{"compound": "NaCuHgSnSe4", "space_group": "I-4", "system": "-1.2% biaxial strain in the (110) plane", "method": "PBEsol", "E(ε) − E(0) [meV/atom]": 1.748, "average in-plane normal stress (+ tensile, − compressive) [GPa]": -0.874}
{"compound": "Pt₃Ag₂Cu", "space_group": "P3̄m1, #164", "system": "-2% [112̄0] uniaxial strain", "method": "EAM (force field)", "E(ε) − E(0) [meV/atom]": 3.697, "applied uniaxial stress (σ > 0 for tension) [GPa]": -4.137}
{"compound": "Cd₂Hg₂ZnSe₅", "space_group": "R3m, #160", "system": "+2.4% equibiaxial strain in (101̄0)", "method": "PET-OMat-S (machine-learned potential)", "E(ε) − E(0) [meV/atom]": 7.208, "average in-plane normal stress (+ tensile, − compressive) [GPa]": 1.631}
{"compound": "CdZnTe₂", "space_group": "Pmc2₁, #26", "system": "shear strain of +4.5% between the [100] and [001] directions", "method": "r2SCAN", "E(ε) − E(0) [meV/atom]": 3.026, "stress in shear [GPa]": 0.677}
{"compound": "BeCd₂ZnS₄", "space_group": "R3m, #160", "system": "+1.2% [112̄0] uniaxial strain", "method": "r2SCAN", "E(ε) − E(0) [meV/atom]": 0.561, "applied uniaxial stress (σ > 0 for tension) [GPa]": 0.707}
{"compound": "Ga₃AlSb₄", "space_group": "Amm2, #38", "system": "+2.4% axial strain along [001] at fixed cross-section", "method": "PBEsol", "E(ε) − E(0) [meV/atom]": 4.080, "applied uniaxial stress (σ > 0 for tension) [GPa]": 1.807}
{"compound": "RhTeS₂", "space_group": "C2/m, #12", "system": "+0.8% equibiaxial strain in (001)", "method": "PET-OMat-S (machine-learned potential)", "E(ε) − E(0) [meV/atom]": 1.153, "average in-plane normal stress (+ tensile, − compressive) [GPa]": 1.016}
{"compound": "titania(B)", "system": "+1% axial strain along [010] at fixed cross-section", "method": "PBEsol", "E(ε) − E(0) [meV/atom]": 1.199, "applied uniaxial stress (σ > 0 for tension) [GPa]": 3.220}
{"compound": "silicon carbide", "space_group": "Imm2, #44", "system": "+1.6% (100) biaxial strain, out-of-plane dimension fixed", "method": "GFN1-xTB (tight binding)", "E(ε) − E(0) [meV/atom]": 9.226, "average in-plane normal stress (+ tensile, − compressive) [GPa]": 7.686}
{"compound": "InAl4N2P3", "space_group": "R3m", "system": "+3% biaxial strain in the (10-10) plane", "method": "PBEsol", "E(ε) − E(0) [meV/atom]": 17.60, "average in-plane normal stress (+ tensile, − compressive) [GPa]": 5.412}
{"compound": "Na₂LiAg₃C₆", "space_group": "R32, #155", "system": "+2.25% axial strain along [112̄0] at fixed cross-section", "method": "r2SCAN", "E(ε) − E(0) [meV/atom]": 0.798, "applied uniaxial stress (σ > 0 for tension) [GPa]": 0.573}
{"compound": "monoclinic Ba₂BiSbO₆", "system": "+3% axial strain along [100] at fixed cross-section", "method": "PET-OMat-S (machine-learned potential)", "E(ε) − E(0) [meV/atom]": 8.482, "applied uniaxial stress (σ > 0 for tension) [GPa]": 5.386}
{"compound": "Cs₂SrMg₂S₄", "space_group": "C2/m, #12", "system": "-1.6% equibiaxial strain in (001)", "method": "MACE-MPA-0+D3(BJ) (machine-learned potential)", "E(ε) − E(0) [meV/atom]": 2.890, "average in-plane normal stress (+ tensile, − compressive) [GPa]": -1.018}
{"compound": "K₂CdSnS₄", "space_group": "C2, #5", "system": "+1.6% axial strain along [010] at fixed cross-section", "method": "PBEsol", "E(ε) − E(0) [meV/atom]": 0.429, "applied uniaxial stress (σ > 0 for tension) [GPa]": 0.305}
{"compound": "Y₂ZnIn", "space_group": "P4/mmm, #123", "system": "+2.4% axial strain along [001] at fixed cross-section", "method": "MACE-MPA-0 (machine-learned potential)", "E(ε) − E(0) [meV/atom]": 3.299, "applied uniaxial stress (σ > 0 for tension) [GPa]": 1.730}
{"compound": "indium tantalate", "space_group": "Cmmm, #65", "system": "shear strain of +1.5% between the [010] and [100] directions", "method": "PET-OMat-S (machine-learned potential)", "E(ε) − E(0) [meV/atom]": 0.233, "stress in shear [GPa]": 0.429}